DFT results

rev-vdW-DF2 run on bare α-Al₂O₃(0001) slab, band of the C-H stretch of CH3 bonded to N (the highest in wavenumber of 3 such; one mode per cell) at the reacting site after the step SiMe3(NMe2) → SiMe3* + NMe2*, 1.4 nm² cell (remark: the product may have lower forms) finished: mean length of the stretching bonds = 1.104 Å
GGA-PBEsol run on clean 2×1-reconstructed Si(001) surface, band of the symmetric Si-Cl stretch of Cl bonded to Si (mixed with the skeletal bend at SiH bonded to C and two Cl; one mode per cell) at the reacting site after the step SiH2Cl2(g) → SiHCl2* + H* (at the two atoms of one dimer (bare Si and bare C)), 2.4 nm² cell (remark: the product may have lower forms) finished: mean length of the stretching bonds = 2.059 Å
rev-vdW-DF2 run on OH-terminated amorphous SiO₂ (4.1 OH nm⁻²), band of the symmetric C-H stretch of CH3 bonded to N (2 modes per cell) at the reacting site after the step O-H* + O-Hf(NEtMe)3* → (O)2Hf(NEtMe)2* + HNEtMe (earlier: Hf(NEtMe)4 binds at O-H and loses NEtMe as HNEtMe), 1.5 nm² cell (remark: one small patch, and a learned potential made the glass; the product may have lower forms) finished: mean length of the stretching bonds = 1.108 Å
rev-vdW-DF2 run on otherwise H-saturated 4H-SiC(0001) surface, band of the Si-H stretch of SiH bonded to three C (one mode per cell) at the reacting site before the step Cl* + H* → HCl(g) (at two neighbouring top atoms (Si-Cl and Si-H)), 1.0 nm² cell finished: mean length of the stretching bonds = 1.499 Å
rev-vdW-DF2 run on β-Si₃N₄(0001) surface terminated with 6.0 NH₂ and 6.0 NH per nm², band of the antisymmetric N-H stretch of weakly hydrogen-bonded NH2 bonded to Si (3 modes per cell) at the reacting site after the step N-H* + SiMe3(NMe2) → N-SiMe2(NMe2)* + CH4, 1.5 nm² cell (remark: the product may have lower forms) finished: mean length of the stretching bonds = 1.020 Å
r2SCAN+rVV10 run on hydroxylated monoclinic HfO2(-111), with 2.3 terminal OH and 2.3 bridging OH per nm², band of the Si-O stretch of O bonded to two Hf and Si (mixed with the skeletal bend at Si bonded to three C and O; one mode per cell) at the reacting site after the step O-H* + SiMe3(NMe2) → O-SiMe3* + HNMe2, 1.3 nm² cell (remark: the product may have lower forms) finished: mean length of the stretching bonds = 1.657 Å, Cartesian force constant between the bond's two atoms (along the bond) = 21.2 eV/Å², share of the named motion in the band = 61 %
rev-vdW-DF2 run on clean Ge(001)-2×1, band of the Si-H stretch of SiH3 bonded to Si (the higher in wavenumber of 2 such; one mode per cell) at the reacting site after the step Si2H6(g) → Si2H5* + H* (at neighbouring atoms of two dimers in one row (bare Ge and bare Ge)), 2.6 nm² cell (remark: the product may have lower forms) finished: mean length of the stretching bonds = 1.498 Å
GGA-PBEsol run on Si0.5Ge0.5(100)-(2×1), with one H on each dimer atom, band of the symmetric Si-C stretch of CH3 bonded to Si (one mode per cell) at the reacting site after the step Si-H* + SiMe3(NMe2) → Si-SiMe3* + HNMe2, 1.2 nm² cell (remark: one random arrangement of the alloy; the product may have lower forms) finished: mean length of the stretching bonds = 1.877 Å
GGA-PBEsol run on OH-terminated amorphous InGaZnO₄ (6.9 OH nm⁻²), band of the Ga-O stretch of OH bonded to Ga (the higher in wavenumber of 2 such; one mode per cell), 1.2 nm² cell (remark: one small patch, and a learned potential made the glass) finished: mean length of the stretching bonds = 1.785 Å